YNiZn4 (space group P63/mmc) by r²SCAN -> shear modulus μ 54 GPa, Young modulus 138 GPa
Sr4SnRuO8 (space group P4/mmm) by r²SCAN (remark: the magnetic order is undecided) -> net spin moment 0.1 μB/atom